First-principles data

monoclinic Ta2NbWO8 (P2/m, No. 10) by GGA-PBE -> average DOS within approximately ±0.4 eV of the Fermi level 0.449 states/eV per atom
SnSi2C3 (Cm), -0.75% biaxial strain in the (001) plane by GGA-PBE -> conduction-band effective mass 0.32 m₀